* C32H28Co3N6O10 in P-1: r2SCAN+rVV10 electrons per atom (filled shells, N 2p) 3.3, band centre from the valence band top (filled shells, N 2p) -6.09 eV, electrons per atom (filled shells, H 1s) 0.6, band centre from the valence band top (filled shells, H 1s) -7.09 eV, electrons per atom (filled shells, Co 3d) 7.2, band centre from the valence band top (filled shells, Co 3d) -2.15 eV
* TlBi(CO3)2 in C2/c: DFT-r2SCAN electrons per atom (filled shells, Bi 6p) 1.2, band centre from the valence band top (filled shells, Bi 6p) -4.69 eV, electrons per atom (filled shells, C 2p) 1.4, band centre from the valence band top (filled shells, C 2p) -6.03 eV, electrons per atom (filled shells, O 2p) 4.7, band centre from the valence band top (filled shells, O 2p) -3.28 eV
* FeIBr in P-1: r2SCAN+U+rVV10 electrons per atom (filled shells, Fe 3d) 6.3, band centre from the valence band top (filled shells, Fe 3d) -4.17 eV, electrons per atom (filled shells, I 5p) 5.5, band centre from the valence band top (filled shells, I 5p) -1.81 eV, electrons per atom (filled shells, Br 4p) 5.6, band centre from the valence band top (filled shells, Br 4p) -2.74 eV
* CaFe5As3 in P2_1/m: DFT-r2SCAN electrons per atom (filled shells, Fe 3d) 6.7, band centre from the Fermi level (filled shells, Fe 3d) -2.96 eV, electrons per atom (filled shells, As 4s) 1.7, band centre from the Fermi level (filled shells, As 4s) -12.25 eV, electrons per atom (filled shells, As 4p) 4.2, band centre from the Fermi level (filled shells, As 4p) -4.36 eV
* Zr3IrPt2Al3 in P-62m: DFT-r2SCAN electrons per atom (filled shells, Zr 4d) 2.9, band centre from the Fermi level (filled shells, Zr 4d) -2.46 eV, electrons per atom (filled shells, Ir 5d) 8.0, band centre from the Fermi level (filled shells, Ir 5d) -3.37 eV, electrons per atom (filled shells, Pt 5d) 8.9, band centre from the Fermi level (filled shells, Pt 5d) -4.14 eV
* La6RhSe5 in C2/m: r2SCAN+rVV10 electrons per atom (filled shells, La 5d) 2.1, band centre from the Fermi level (filled shells, La 5d) -2.86 eV, electrons per atom (filled shells, La 4f) 0.2, band centre from the Fermi level (filled shells, La 4f) -2.41 eV, electrons per atom (filled shells, Rh 4d) 8.3, band centre from the Fermi level (filled shells, Rh 4d) -2.50 eV
* Na2AmCl6 in P4_2/mnm: r2SCAN+rVV10 electrons per atom (filled shells, Am 6d) 2.1, electrons per atom (filled shells, Am 5f) 6.0, band centre from the valence band top (filled shells, Am 5f) -1.22 eV, electrons per atom (filled shells, Cl 3p) 5.4, band centre from the valence band top (filled shells, Cl 3p) -1.56 eV
* Ni8PdPt6 in C2/m: DFT-r2SCAN electrons per atom (filled shells, Ni 3d) 8.7, band centre from the Fermi level (filled shells, Ni 3d) -2.12 eV, electrons per atom (filled shells, Pd 4d) 9.3, band centre from the Fermi level (filled shells, Pd 4d) -3.33 eV, electrons per atom (filled shells, Pt 5d) 9.0, band centre from the Fermi level (filled shells, Pt 5d) -3.79 eV